Calculations on trigonal Y₂PBr₂ (P-3m1) with r²SCAN yield a r2SCAN resistivity of a square wire of width 8 nm at 300 K of 37.0 uOhm cm.